Formula; Symmetry; Functional; Minimum first-shell coordination distance d_min of Cu [Å]; Distance from Cu to its farthest first-shell neighbor [Å]
CuWS4; P2/c; r²SCAN; 2.335; 2.621
CuHg2AlSe4; Cm; r²SCAN; 2.386; 2.615
CoCu2Al4; #12; r²SCAN; 2.560; 2.775
YCuSTe; #14; HSE; 2.298; 2.677